Simulation summary

r²SCAN predicts that Zr2FePdSb2 [I-42d] has a B/G of 2.03, a longitudinal elastic wave velocity (vl) of 5.31 km/s, a transverse sound velocity of 2.90 km/s, a vm of 3.23 km/s, a Debye temp. of 354 K and a κL,min of 0.84 W/m·K.